Simulation summary

Calculations on an Ag2H2F5(010) slab [Immm] (t_film = 4.8 Å) with r2SCAN+SOC (remark: doubtful: it includes the strain energy of another functional's geometry) yield a surface energy σ of 0.2 J/m2.
With AM05, we obtain for ZnCuLa2Si2 [P-6m2] a DOS within ~0.4 eV of EF of 0.687 states/eV per atom.
With r²SCAN, we obtain for substitutional Fe on the Ru site (site 3 of 6) in Al5Cu2NiRu6 [P4mm] (doped with 16.7% iron) (remark: doubtful: the cells may be in different spin or electronic states, so their differences needn't come from the stated change) a DOS within ~0.4 eV of EF of 0.706 states/eV per atom and a total spin magnetic moment of the cell of 5.157 Bohr magnetons.
With SevenNet-0 (machine-learned potential), we obtain for a neutral native Li interstitial in Pb2IrLiO6 [R3] (30-atom supercell, referenced to the pure elements) a defect formation energy of -2.4 eV.
Calculations on a Pt3CoFe2(001) slab [P2/m] (t_film = 13.0 Å) with HISS yield a calculated Eg of 0.0 eV.
Calculations on a (10-10)-oriented film of MnSc6As2 (thickness: approx. 12 Å, indexing: ordered cell, substitution: Ti for outermost Sc) with r²SCAN yield a workfunction of 3.6 eV.
With r2SCAN+rVV10, we obtain for a Co3Si(100) slab [Pmmn] (t_film = 4.0 Å) a magnetic moment of 1.3 Bohr magnetons per atom.
With r2SCAN+rVV10, we obtain for a neutral S-on-Bi antisite defect in BiMnS2Cl [Pnma] (supercell size: 40 atoms) (remark: not the ground state) a total spin magnetic moment of the cell of 37 Bohr magnetons and a maximum local spin moment of 4.515 Bohr magnetons.